Computed values

## GaAl3P4 (#186)
HSE06 results
total magnetic moment per atom: 0.00 Bohr magnetons per atom

## Zr12Si8SeS3 (#2)
r2SCAN results
ρ: 5.76 g/cm³
ΔE vs. competing phases: 40 meV atom⁻¹
cohesive energy per atom: 6.08 eV per atom
density of states at the Fermi energy: 0.31 per eV per atom

## Co3Ge5Sb2O20 (#35)
r²SCAN+U results
mean atomic volume: 9.6 Å³ per atom

## Y2MgTe4 (Fd-3m)
r2SCAN results
ε_elec from r2SCAN: 6.83